| Crystal | Symmetry | Method | Result | measured |
|---|---|---|---|---|
| MgNi | Pm-3m | r2SCAN meta-GGA | orientationally averaged coefficient of linear thermal expansion αL at 300 K from fully quasiharmonic r²SCAN calculations 16.2 ×10⁻⁶ K⁻¹; percentage of the positive CTE contribution offset by negative-Grüneisen modes at 300 K (r2SCAN) 0.00 % | - |
| Si2ON2 | Cmc21 | r2SCAN meta-GGA | orientationally averaged coefficient of linear thermal expansion αL at 300 K from fully quasiharmonic r²SCAN calculations 1.1 ×10⁻⁶ K⁻¹; percentage of the positive CTE contribution offset by negative-Grüneisen modes at 300 K (r2SCAN) 35 % | linear thermal expansion coefficient 4.3 10⁻⁶/K (ceramic, 298 to 1273 K) |
| AlBe3CuO5 | R3m | r2SCAN meta-GGA | orientationally averaged coefficient of linear thermal expansion αL at 300 K from fully quasiharmonic r²SCAN calculations 5.3 ×10⁻⁶ K⁻¹; percentage of the positive CTE contribution offset by negative-Grüneisen modes at 300 K (r2SCAN) 1 %; lattice heat conductivity over linear thermal expansivity (λ_lat/α) at 300 K with the r2SCAN functional 17.12 MW/m | - |
| Ag6Cu2Si2Zn3 | I-43m | r2SCAN meta-GGA | orientationally averaged coefficient of linear thermal expansion αL at 300 K from fully quasiharmonic r²SCAN calculations 24.6 ×10⁻⁶ K⁻¹; percentage of the positive CTE contribution offset by negative-Grüneisen modes at 300 K (r2SCAN) 0.00 %; abs(mean αL − 21 × 10⁻⁶/K) at 300 K (r²SCAN) 0.3 ×10⁻⁶ K⁻¹ | - |
| Na6O4Zn | P6_3mc | r2SCAN meta-GGA | orientationally averaged coefficient of linear thermal expansion αL at 300 K from fully quasiharmonic r²SCAN calculations 21.8 ×10⁻⁶ K⁻¹; percentage of the positive CTE contribution offset by negative-Grüneisen modes at 300 K (r2SCAN) 0.00 %; abs(mean αL − 17 × 10⁻⁶/K) at 300 K (r²SCAN) 2.9 ×10⁻⁶ K⁻¹ | - |
| OSSi | I-43m | r2SCAN meta-GGA | orientationally averaged coefficient of linear thermal expansion αL at 300 K from fully quasiharmonic r²SCAN calculations 6.4 ×10⁻⁶ K⁻¹; percentage of the positive CTE contribution offset by negative-Grüneisen modes at 300 K (r2SCAN) 16 % | - |
| BaCeO3 (barium cerate) | Pnma | r2SCAN meta-GGA | orientationally averaged coefficient of linear thermal expansion αL at 300 K from fully quasiharmonic r²SCAN calculations 9.5 ×10⁻⁶ K⁻¹; percentage of the positive CTE contribution offset by negative-Grüneisen modes at 300 K (r2SCAN) 0.00 %; minimum principal CTE α_min at 300 K (r2SCAN) 5.9 ×10⁻⁶ K⁻¹; highest linear thermal expansivity over all directions at 300 K from r2SCAN 11.4 ×10⁻⁶ K⁻¹; spread of the three axial thermal expansion coefficients at 300 K (r2SCAN) 5.5 ×10⁻⁶ K⁻¹; lowest axial thermal expansivity at 300 K from DFT with the r2SCAN functional 5.9 ×10⁻⁶ K⁻¹ | linear thermal expansion coefficient 11.2 10⁻⁶/K (298 to 1000 K) |
| La3Au3As4 | I-43d | r2SCAN meta-GGA | orientationally averaged coefficient of linear thermal expansion αL at 300 K from fully quasiharmonic r²SCAN calculations 17.0 ×10⁻⁶ K⁻¹; percentage of the positive CTE contribution offset by negative-Grüneisen modes at 300 K (r2SCAN) 0.00 % | - |
| Ga2Li4Zn | R-3m | r2SCAN meta-GGA | orientationally averaged coefficient of linear thermal expansion αL at 300 K from fully quasiharmonic r²SCAN calculations 36.1 ×10⁻⁶ K⁻¹; percentage of the positive CTE contribution offset by negative-Grüneisen modes at 300 K (r2SCAN) 0.00 %; Eα² at 300 K (Young's modulus E, mean linear CTE α from r2SCAN) 80.7 J/(m³ K²) | - |
| CaO2V | R-3m | r2SCAN meta-GGA | orientationally averaged coefficient of linear thermal expansion αL at 300 K from fully quasiharmonic r²SCAN calculations 9.4 ×10⁻⁶ K⁻¹; percentage of the positive CTE contribution offset by negative-Grüneisen modes at 300 K (r2SCAN) 0.00 % | - |
| V3Cr3Al2 | Ia-3d | r2SCAN meta-GGA | orientationally averaged coefficient of linear thermal expansion αL at 300 K from fully quasiharmonic r²SCAN calculations 11.2 ×10⁻⁶ K⁻¹; percentage of the positive CTE contribution offset by negative-Grüneisen modes at 300 K (r2SCAN) 0.00 % | - |
| PON (phosphorus oxynitride) | I-43m | r2SCAN meta-GGA | orientationally averaged coefficient of linear thermal expansion αL at 300 K from fully quasiharmonic r²SCAN calculations 2.6 ×10⁻⁶ K⁻¹; percentage of the positive CTE contribution offset by negative-Grüneisen modes at 300 K (r2SCAN) 45 % | - |
| RhTaO4 | I41md | r2SCAN meta-GGA | orientationally averaged coefficient of linear thermal expansion αL at 300 K from fully quasiharmonic r²SCAN calculations 3.3 ×10⁻⁶ K⁻¹; percentage of the positive CTE contribution offset by negative-Grüneisen modes at 300 K (r2SCAN) 4 %; lattice heat conductivity over linear thermal expansivity (λ_lat/α) at 300 K with the r2SCAN functional 4.71 MW/m | - |
| MgNaSr | P3m1 | r2SCAN meta-GGA | orientationally averaged coefficient of linear thermal expansion αL at 300 K from fully quasiharmonic r²SCAN calculations 31.9 ×10⁻⁶ K⁻¹; percentage of the positive CTE contribution offset by negative-Grüneisen modes at 300 K (r2SCAN) 0.00 %; (∂T/∂P)_S at 300 K (r2SCAN) 22.4 K/GPa | - |
| MgO6Pt3 | Cmmm | r2SCAN meta-GGA | orientationally averaged coefficient of linear thermal expansion αL at 300 K from fully quasiharmonic r²SCAN calculations 6.0 ×10⁻⁶ K⁻¹; percentage of the positive CTE contribution offset by negative-Grüneisen modes at 300 K (r2SCAN) 0.00 %; lattice heat conductivity over linear thermal expansivity (λ_lat/α) at 300 K with the r2SCAN functional 5.29 MW/m | - |
| alpha-manganese selenide | - | r2SCAN meta-GGA | orientationally averaged coefficient of linear thermal expansion αL at 300 K from fully quasiharmonic r²SCAN calculations 17.9 ×10⁻⁶ K⁻¹; percentage of the positive CTE contribution offset by negative-Grüneisen modes at 300 K (r2SCAN) 1 % | - |